Calculated properties

rVV10 predicts that the (010) surface of PuCoC2 [Amm2] (11.2 Å film) (remark: doubtful) has a surface energy per unit area of 2.30 J/m2.

LAK predicts that a Sn<sub>4</sub>OF<sub>6</sub>(001) slab [P2<sub>1</sub>2<sub>1</sub>2<sub>1</sub>] (8.0-Å-thick slab) (remark: doubtful: it includes the strain energy of another functional's geometry) has a surface energy per unit area of 0.23 J/m2.

DFT (r2SCAN) predicts that the (100) surface of AgZn2BO4 [I-42m] (4.7 Å film) has a surface energy per unit area of 1.43 J/m2.

DFT (r2SCAN) predicts that a MgY<sub>2</sub>Te<sub>4</sub>(010) slab [C2/m] (6.4-Å-thick slab) has a surface energy per unit area of 0.58 J/m2.

MACE-MPA-0 (machine-learned potential) gives a NiPS(110) slab [Pca2<sub>1</sub>] (7.7-Å-thick slab) a surface energy per unit area of 0.78 J/m2.

PET-MAD-S 1.6 (machine-learned potential) predicts that an AgSn<sub>4</sub>(101) slab [P4/nbm] (4.4-Å-thick slab) has a surface energy per unit area of 0.36 J/m2.

DFT-PBEsol predicts that an Au<sub>6</sub>CuIn<sub>2</sub>(001) slab [P4<sub>2</sub>/mnm] (6.0-Å-thick slab) has a surface energy per unit area of 1.12 J/m2.

DFT-PBEsol gives the (001) surface of Zr2ZnC [Cmcm] (4.5 Å film) a surface energy per unit area of 1.76 J/m2.

DFT (LDA) gives the (10-10) surface plane of thallous nitrite (TlNO<sub>2</sub>) [P3<sub>1</sub>21] (15.9-Å-thick slab) (remark: doubtful: it includes the strain energy of another functional's geometry) a surface energy per unit area of 0.23 J/m2.

r2SCAN+SOC gives the (110) surface of Au3Sn2Bi2 [C2/m] (12.1 Å film) (remark: doubtful: it includes the strain energy of another functional's geometry) a surface energy per unit area of 0.59 J/m2.

optPBE-vdW predicts that a La<sub>3</sub>Pd<sub>2</sub>NiSn<sub>3</sub>(10-10) slab [P-62m] (13.1-Å-thick slab) (remark: doubtful: it includes the strain energy of another functional's geometry) has a surface energy per unit area of 1.13 J/m2.

DFT (r2SCAN) predicts that the (110) surface of RhAg3Zn4 [P4/mmm] (6.5 Å film) has a surface energy per unit area of 1.18 J/m2.

DFT-PBEsol gives a Pu<sub>2</sub>TaRh<sub>9</sub>(0001) slab [P-3m1] (6.8-Å-thick slab) a surface energy per unit area of 2.07 J/m2.

DFT (r2SCAN) gives an ordered Pt<sub>3</sub>Ge<sub>1.5</sub>Si<sub>0.5</sub>(010) slab [Amm2] (7.0-Å-thick slab) a surface energy per unit area of 1.20 J/m2.

DFT-PBEsol predicts that the (10-10) surface of Fe6SiGe2 [P-62m] (11.2 Å film) has a surface energy per unit area of 2.08 J/m2.

r2SCAN+D3(BJ) predicts that the (10-10) surface of Ba2NF [R-3m] (8.0 Å film) has a surface energy per unit area of 0.87 J/m2.

hybrid DFT (HSE06) predicts that a VNi<sub>2</sub>Ge(010) slab [P2<sub>1</sub>/m] (5.7-Å-thick slab) (remark: doubtful: it includes the strain energy of another functional's geometry) has a surface energy per unit area of 1.90 J/m2.

rev-vdW-DF2 gives the (0001) surface of Sc4Ir3 [R-3m] (21.9 Å film) (remark: doubtful: it includes the strain energy of another functional's geometry) a surface energy per unit area of 1.25 J/m2.

DFT (LDA) gives a LaYAl<sub>2</sub>(110) slab [P4/mmm] (20.6-Å-thick slab) (remark: doubtful: it includes the strain energy of another functional's geometry) a surface energy per unit area of 1.22 J/m2.

DFT-PBEsol gives the (110) surface plane of cobalt monoboride (CoB) [Pnma] (5.2-Å-thick slab) a surface energy per unit area of 3.19 J/m2.

DFT-PBEsol predicts that a CaPt<sub>2</sub>Ga<sub>2</sub>(100) slab [I4/mmm] (8.2-Å-thick slab) has a surface energy per unit area of 1.15 J/m2.

r2SCAN+rVV10 gives an ordered Mg<sub>0.25</sub>Cd<sub>0.75</sub>S<sub>0.75</sub>Se<sub>0.25</sub>(010) slab [Cm] (10.3-Å-thick slab) (remark: doubtful: it includes the strain energy of another functional's geometry) a surface energy per unit area of 0.58 J/m2.

hybrid DFT (HSE06) gives a Sc<sub>4</sub>PdNi<sub>2</sub>Zn(10-10) slab [R-3m] (3.9-Å-thick slab) (remark: doubtful: it includes the strain energy of another functional's geometry) a surface energy per unit area of 1.40 J/m2.

DFT (r2SCAN) gives a Mn<sub>2</sub>Ge(10-10) slab [P-62m] (22.3-Å-thick slab) a surface energy per unit area of 1.59 J/m2.

r2SCAN+SOC gives a Sc<sub>4</sub>Rh<sub>3</sub>Cu(110) slab [P4/mmm] (6.7-Å-thick slab) (remark: doubtful: it includes the strain energy of another functional's geometry) a surface energy per unit area of 1.63 J/m2.

r2SCAN+D3(BJ)-ATM gives the (110) surface of Ta4Ru3Al [P4/mmm] (6.3 Å film) a surface energy per unit area of 2.45 J/m2.

HISS predicts that a Sc<sub>2</sub>IrCo(110) slab [Fm-3m] (8.9-Å-thick slab) (remark: doubtful: it includes the strain energy of another functional's geometry) has a surface energy per unit area of 1.94 J/m2.

PET-OMat-S (machine-learned potential) gives the (110) surface of LaNi2GeSb [P4/nmm] (6.4 Å film) a surface energy per unit area of 1.03 J/m2.

MS-B86bl gives a TiPd<sub>2</sub>In(110) slab [Fm-3m] (4.5-Å-thick slab) (remark: doubtful: it includes the strain energy of another functional's geometry) a surface energy per unit area of 1.29 J/m2.

AM05 predicts that a MoNi<sub>8</sub>(100) slab [I4/mmm] (11.2-Å-thick slab) (remark: doubtful: it includes the strain energy of another functional's geometry) has a surface energy per unit area of 3.02 J/m2.

r2SCAN+D3(BJ)+SOC predicts that an Al<sub>3</sub>B<sub>2</sub>As<sub>5</sub>(100) slab [Imm2] (5.6-Å-thick slab) (remark: doubtful: it includes the strain energy of another functional's geometry) has a surface energy per unit area of 1.05 J/m2.

HSE12s gives the (110) surface of Sc5SiS4 [I4/m] (5.8 Å film) (remark: doubtful: it includes the strain energy of another functional's geometry) a surface energy per unit area of 0.87 J/m2.